Computed values

ScMo2N4 [Pnnm] by DFT-r2SCAN => bulk modulus 228 GPa
FeNiSi2 [P21], spin polarization neglected by DFT-r2SCAN => bulk modulus 233 GPa